First-principles data

We ran GGA-PBEsol on VRh2Ni (P4/mmm) and found that its elastic constant C13 is 205.8 GPa, its elastic constant C33 is 389.7 GPa, its elastic constant C44 is 166.1 GPa, its Poisson's ratio (Hill average) is 0.283, its longitudinal speed of sound in a polycrystal is 6.561 km/s and its transverse speed of sound in a polycrystal is 3.608 km/s. We ran HSE06 on NbNi (P4/nmm) and found that its elastic constant C13 is 162.7 GPa, its elastic constant C33 is 310.5 GPa, its elastic constant C44 is 98.37 GPa and its Poisson's ratio (Hill average) is 0.339. When Li$_2$Ca$_2$PAs (P-6m2) is calculated with GGA-PBEsol, the elastic constant C13 is 24.99 GPa, the elastic constant C33 is 73.28 GPa, the elastic constant C44 is 43.72 GPa, the Poisson's ratio (Hill average) is 0.174, the longitudinal speed of sound in a polycrystal is 6.102 km/s and the transverse speed of sound in a polycrystal is 3.832 km/s. When KRbMg$_2$As$_2$ (P4mm) is calculated with GGA-PBEsol, the elastic constant C13 is 15.27 GPa, the elastic constant C33 is 35.62 GPa, the elastic constant C44 is 12.62 GPa, the Poisson's ratio (Hill average) is 0.227, the longitudinal speed of sound in a polycrystal is 3.933 km/s and the transverse speed of sound in a polycrystal is 2.337 km/s. When Ba2SrV2O8 (R-3m) is calculated with GGA-PBEsol, the elastic constant C13 is 62.18 GPa, the elastic constant C33 is 178.3 GPa, the elastic constant C44 is 31.77 GPa, the Poisson's ratio (Hill average) is 0.323, the longitudinal speed of sound in a polycrystal is 5.001 km/s and the transverse speed of sound in a polycrystal is 2.556 km/s. When ZrCdCu (P-6m2) is calculated with GGA-PBEsol, the elastic constant C13 is 67.47 GPa, the elastic constant C33 is 170.9 GPa, the elastic constant C44 is 30.03 GPa, the Drude plasma energy (mean over directions) is 4.473 eV, the Drude plasma energy (in the basal plane) is 2.548 eV and the Drude plasma energy (along c) is 6.858 eV. We ran HSE06 on MoMnFeAl (P4mm) and found that its elastic constant C13 is 121.6 GPa, its elastic constant C33 is 421.7 GPa, its elastic constant C44 is 149.3 GPa, its Poisson's ratio (Hill average) is 0.226, its longitudinal speed of sound in a polycrystal is 7.522 km/s and its transverse speed of sound in a polycrystal is 4.475 km/s. We ran GGA-PBEsol on ZnInGaS$_4$ (I-4) and found that its elastic constant C13 is 30.53 GPa, its elastic constant C33 is 60.42 GPa, its elastic constant C44 is 33.42 GPa, its Poisson's ratio (Hill average) is 0.255, its longitudinal speed of sound in a polycrystal is 4.317 km/s and its transverse speed of sound in a polycrystal is 2.476 km/s. We ran GGA-PBEsol on InSiCN (P3m1) and found that its elastic constant C13 is 80.65 GPa, its elastic constant C33 is 424.0 GPa, its elastic constant C44 is 72.84 GPa, its Poisson's ratio (Hill average) is 0.259, its Vickers hardness (empirical estimate) is 14.98 GPa and its longitudinal speed of sound in a polycrystal is 7.376 km/s. We ran GGA-PBEsol on CoPd$_5$ (P-62m) and found that its elastic constant C13 is 147.0 GPa, its elastic constant C33 is 321.1 GPa, its elastic constant C44 is 40.81 GPa, its largest spin moment on one atom is 2.218 μB, its Poisson's ratio (Hill average) is 0.368 and its longitudinal speed of sound in a polycrystal is 4.938 km/s. We ran HSE06 on La$_2$CdCu (P4/mmm) and found that its elastic constant C13 is 36.58 GPa, its elastic constant C33 is 61.67 GPa, its elastic constant C44 is 27.90 GPa, its Poisson's ratio (Hill average) is 0.313, its longitudinal speed of sound in a polycrystal is 3.271 km/s and its transverse speed of sound in a polycrystal is 1.707 km/s. When Zr$_2$AgCu (P4/mmm) is calculated with GGA-PBEsol, the elastic constant C13 is 103.7 GPa, the elastic constant C33 is 180.6 GPa, the elastic constant C44 is 67.49 GPa, the Poisson's ratio (Hill average) is 0.338, the longitudinal speed of sound in a polycrystal is 4.620 km/s and the transverse speed of sound in a polycrystal is 2.284 km/s. When BiLaO6Rh (P312, trigonal) is calculated with GGA-PBEsol, the elastic constant C13 is 97.45 GPa, the elastic constant C33 is 139.5 GPa, the elastic constant C44 is 55.81 GPa, the largest spin moment on one atom is 0.504 μB, the Poisson's ratio (Hill average) is 0.338 and the longitudinal speed of sound in a polycrystal is 5.222 km/s. We ran rev-vdW-DF2 on AsSCl (P3m1) and found that its elastic constant C13 is 12.17 GPa, its elastic constant C33 is 32.39 GPa, its elastic constant C44 is 10.49 GPa and its Poisson's ratio (Hill average) is 0.262. When Co$_2$FeSn (P4/mmm) is calculated with HSE06, the elastic constant C13 is 93.91 GPa, the elastic constant C33 is 216.9 GPa, the elastic constant C44 is 116.4 GPa, the largest spin moment on one atom is 3.356 μB, the Poisson's ratio (Hill average) is 0.232 and the longitudinal speed of sound in a polycrystal is 5.330 km/s. We ran GGA-PBEsol on SrPtZn$_2$ (R3m) and found that its elastic constant C13 is 21.42 GPa, its elastic constant C33 is 84.48 GPa, its elastic constant C44 is 13.31 GPa, its Drude plasma energy (mean over directions) is 5.325 eV, its Drude plasma energy (in the basal plane) is 6.042 eV and its resistivity times mean free path, ρλ (mean over directions) is 13.11 10⁻¹⁶ Ω m².